MgIn2S4 (space group Imma), on the r2SCAN structure / PBE0 / calculated least direct gap: 2.64 eV
bowieite (Rh2S3) / HSE06 / calculated least direct gap: 1.19 eV; vs expt.: band gap 0.8 eV (orthorhombic, thermal gap)